First-principles data

At the r2SCAN level, FeMnW [R-3m] shows a total ms (with SOC) of 0.55 μB per formula unit.
According to r2SCAN, Ta3Ba7O15 [P1] has a total ms (with SOC) of 1.00 μB per formula unit.
At the r2SCAN level, La6Ge2Bi [Immm] shows a total ms (with SOC) of 2.83 μB per formula unit.
At the r2SCAN level, Sc3ZrIr [C2/m] shows a total ms (with SOC) of 0.42 μB per formula unit.
At the r2SCAN level, La4Ge2Bi [I-42d] shows a total ms (with SOC) of 0.65 μB per formula unit.
According to r²SCAN+rVV10, Y6PtTe2 [P-62m] has a total ms (with SOC) of 1.17 μB per formula unit.
According to r2SCAN, Y2TaPt4Ga3 [P-4m2] has a total ms (with SOC) of 0.00 μB per formula unit.
According to r²SCAN+U, Np3ZnTl2O12 [P-1] has a total ms (with SOC) of 0.94 μB per formula unit.
According to r2SCAN, NaSr2TeO6 [P21/c] has a total ms (with SOC) of 1.00 μB per formula unit.
At the r²SCAN+rVV10 level, Y5Sb4 [P6_3/mcm] shows a total ms (with SOC) of 1.93 μB per formula unit.
At the r2SCAN level, Au2Sc2Y [P4/mbm] shows a total ms (with SOC) of 0.00 μB per formula unit.
According to r2SCAN, ZnPt2RhBa8 [P2/m] has a total ms (with SOC) of 0.06 μB per formula unit.